compound  symmetry  theory  result  lab value
BaPt5  P6/mmm  r²SCAN  mass per unit volume 15.91 g/cc; formation energy with respect to competing phases -90 meV per atom; cohesion energy 5.62 eV/atom; density of states at the Fermi level 0.50 per eV per atom  density = 16.21 g/cm³ (CaCu5 type, X-ray density, X-ray powder diffraction)
Pt4Cu3Hg2  Cmmm  r²SCAN  mass per unit volume 16.43 g/cc; formation energy with respect to competing phases 89 meV per atom; cohesion energy 3.99 eV/atom; density of states at the Fermi level 0.48 per eV per atom  -
ullmannite-type BiIrSe  -  r²SCAN+rVV10  mass per unit volume 12.64 g/cc; formation energy with respect to competing phases -79 meV per atom; cohesion energy 4.61 eV/atom  density = 12.82 g/cm³ (pyrite type, 298 K, ordered, X-ray density)
Hf3MoO9  P-1  r²SCAN  mass per unit volume 8.43 g/cc; formation energy with respect to competing phases 49 meV per atom; cohesion energy 7.09 eV/atom  -
NdCu2Si2  I4/mmm  r²SCAN  mass per unit volume 6.64 g/cc; formation energy with respect to competing phases -77 meV per atom; density of states at the Fermi level 0.24 per eV per atom  -
La2IrSi3  Fddd  r²SCAN+rVV10  mass per unit volume 7.10 g/cc; formation energy with respect to competing phases 9 meV per atom; cohesion energy 6.07 eV/atom; density of states at the Fermi level 0.33 per eV per atom  -
LiTi3CN3  Pm-3m  r²SCAN  mass per unit volume 4.57 g/cc; formation energy with respect to competing phases 137 meV per atom; cohesion energy 6.08 eV/atom; density of states at the Fermi level 0.16 per eV per atom  -
Ba4Hf4O11(O2)  Immm  r²SCAN  mass per unit volume 8.21 g/cc; formation energy with respect to competing phases 60 meV per atom; cohesion energy 6.78 eV/atom  -